First-principles data

When Ba4Hf2ZrTiO12 (space group I4mm, #107) (-1% uniaxial strain along [100]) is calculated with PET-OMAD-S (machine-learned potential) (remark: doubtful), the strain energy is 1.239 meV atom⁻¹ and the uniaxial stress (tension positive) is -2.838 GPa.

We ran DFT (PBEsol) on the tungsten cobalt silicide WCoSi2 (space group P4/mmm, #123) (remark: doubtful) and found that its mean magnitude of the group velocity on the Fermi surface is 3.680 10⁵ m/s.

We ran DFT (PBEsol) on GaB3As4 (space group P3m1, #156) and found that its second-order elastic constant C33 is 295.2 GPa, its second-order elastic constant C44 is 70.80 GPa, its νH is 0.218, its hardness (Vickers, empirical estimate) is 11.77 GPa, its polycrystalline longitudinal sound velocity is 6.339 km s⁻¹ and its S-wave velocity of the polycrystalline material is 3.808 km s⁻¹.

We ran r2SCAN meta-GGA on the cadmium mercury selenide Cd2HgSe3 (space group P3m1, #156) and found that its bulk modulus B is 51 GPa.